First-principles data

With GGA-PBEsol, we obtain for the rock-salt scandium bismuthide (001) surface (Fm-3m) (11.9 Å thick) a workfunction of 4.25 eV.